Calculations on a sheet of ZrTe2 (+1% uniaxial strain along a shortest lattice vector) with DFT (PBE) yield a wavenumber of the lowest-lying optical phonon at the Brillouin zone centre (negative if imaginary) of 95.25 cm⁻¹.
With PET-MAD-S 1.6 (machine-learned potential), we obtain for BaSrF<sub>4</sub> (No. 166) a wavenumber of the lowest-lying optical phonon at the Brillouin zone centre (negative if imaginary) of 81.22 cm⁻¹.
With PET-MAD-S 1.6 (machine-learned potential), we obtain for Pb<sub>4</sub>TeSe<sub>3</sub> (No. 221) (uniaxially strained by -2.4% along [111]) a wavenumber of the lowest-lying optical phonon at the Brillouin zone centre (negative if imaginary) of -37.05 cm⁻¹.
Calculations on TlAlO<sub>2</sub> (No. 227) (using the CsAlO<sub>2</sub> cell parameters) with DFT (PBEsol) yield a wavenumber of the lowest-lying optical phonon at the Brillouin zone centre (negative if imaginary) of -152.1 cm⁻¹, a ⟨ε<sub>∞</sub>⟩ of 5.310, a mean long-wavelength refractive index of 2.304 and a Δn (n<sub>e</sub> − n<sub>o</sub>) of 0.000.
Calculations on CaCdSn<sub>2</sub> (No. 123) (+1.2% (001) biaxial strain) with DFT (PBE) yield a wavenumber of the lowest-lying optical phonon at the Brillouin zone centre (negative if imaginary) of 41.46 cm⁻¹.
With MACE-MPA-0 (machine-learned potential), we obtain for Cd<sub>3</sub>BeS<sub>2</sub>Se<sub>2</sub> (No. 156) a wavenumber of the lowest-lying optical phonon at the Brillouin zone centre (negative if imaginary) of 32.08 cm⁻¹.
With PET-OMAD-S (machine-learned potential), we obtain for HfZrSi<sub>2</sub> (No. 65) a wavenumber of the lowest-lying optical phonon at the Brillouin zone centre (negative if imaginary) of -55.05 cm⁻¹.
With DFT-LDA, we obtain for Rb<sub>2</sub>PdC<sub>2</sub> (No. 164) (using the K<sub>2</sub>PdC<sub>2</sub> cell parameters) a wavenumber of the lowest-lying optical phonon at the Brillouin zone centre (negative if imaginary) of 47.34 cm⁻¹, a ⟨ε<sub>∞</sub>⟩ of 5.492 and a mean long-wavelength refractive index of 2.344.
Calculations on Zn<sub>2</sub>Sc<sub>2</sub>S<sub>5</sub> (No. 164) with vdW-DF-C09 yield a wavenumber of the lowest-lying optical phonon at the Brillouin zone centre (negative if imaginary) of 51.25 cm⁻¹.
Calculations on MoFe<sub>2</sub>Al (No. 225) with SevenNet-0 (machine-learned potential) (remark: not the ground state) yield a wavenumber of the lowest-lying optical phonon at the Brillouin zone centre (negative if imaginary) of 122.9 cm⁻¹.
With DFT (PBEsol), we obtain for GeTeO<sub>4</sub> (No. 65) a wavenumber of the lowest-lying optical phonon at the Brillouin zone centre (negative if imaginary) of 69.99 cm⁻¹ and a ⟨ε<sub>∞</sub>⟩ of 7.719.
Calculations on AgCuPdBi (No. 216) with DFT (PBEsol) yield a wavenumber of the lowest-lying optical phonon at the Brillouin zone centre (negative if imaginary) of 94.88 cm⁻¹.
With MACE-MPA-0 (machine-learned potential), we obtain for Co<sub>4</sub>SiGe<sub>3</sub> (No. 146) a wavenumber of the lowest-lying optical phonon at the Brillouin zone centre (negative if imaginary) of 139.3 cm⁻¹.
Calculations on B4 zinc monoxide (uniaxially strained by +0.5% along [11-20]) with Tersoff (force field) yield a wavenumber of the lowest-lying optical phonon at the Brillouin zone centre (negative if imaginary) of 122.3 cm⁻¹.
With DFT-LDA, we obtain for hafnium diboride (No. 191) (using the AlB<sub>2</sub> cell parameters) a wavenumber of the lowest-lying optical phonon at the Brillouin zone centre (negative if imaginary) of 558.9 cm⁻¹.
With r2SCAN meta-GGA, we obtain for Mg<sub>2</sub>PCl (No. 187) a wavenumber of the lowest-lying optical phonon at the Brillouin zone centre (negative if imaginary) of 120.7 cm⁻¹.